compound & space group & system & theory & remark & result \\
\hline
5-layer stack of WS2 in AbA BcB CbC BaB AbA stacking & - & stacking notation starts at the bottom, capitals mark anions & HSE06 on r2SCAN+rVV10 geometries & not checked against measurements & ΔV (electrostatic potential averaged over atomic sites, layer 2 − layer 1, counted from the bottom) -42.1 mV; ΔV (electrostatic potential averaged over atomic sites, layer 3 − layer 2, counted from the bottom) -0.2 mV; ΔV (electrostatic potential averaged over atomic sites, layer 4 − layer 3, counted from the bottom) -49.5 mV; ΔV (electrostatic potential averaged over atomic sites, layer 5 − layer 4, counted from the bottom) -6.8 mV \\
amorphous 2:2:1 indium-gallium-zinc oxide & - & O atom (bonded to 2 Ga and 2 Zn at 1.92 to 2.13 Å), quenched sample no. 6, free of defects & r2SCAN meta-GGA & such values missed their lab check; a learned potential made the glass & C_Q(¹⁷O) -3.30 MHz; EFG asymmetry parameter η 0.76 \\
(101)-oriented α-cristobalite SiO$_{2}$ with a single-silanol surface concentration of 4.9 × 10¹⁴ cm⁻² & - & surface O atom (bonded to H and Si, and to Al of the adsorbate; donating an H bond to O; 0.1 Å below the adsorbate-free surface's top heavy atom) beside the adsorbed product of the step O-SiMe3* + AlMe3 → O-AlMe2* + SiMe4 (earlier: SiMe3(NMe2) binds at O-H and loses NMe2 as HNMe2), adsorbate coverage of 0.61 per nm² & r2SCAN+rVV10 & the product may have lower forms & r(O-H) 0.98 Å; r(O-Si) 1.68 Å; bond length between surface O and adsorbate Al 1.99 Å; H···O hydrogen-bond length (as donor) 2.16 Å \\
BaHg$_{2}$Tl$_{2}$ & P4$_{2}$/mnm & geometry optimized at the r²SCAN level & r2SCAN + SOC + Boltzmann transport with a constant mean free path & not checked against measurements & three-axis-averaged transverse orbital Δρ/ρ(0) at Bℓ = 100 T nm (ℓ the mean free path) 4.2 %; three-axis-averaged transverse orbital Δρ/ρ(0) at Bℓ = 1000 T nm (ℓ the mean free path) 64 %; orbital contribution to the longitudinal magnetoresistance at Bλ = 100 T nm, averaged over x, y and z 1.3 %; orbital contribution to the longitudinal magnetoresistance at Bλ = 1000 T nm, averaged over x, y and z 18 % \\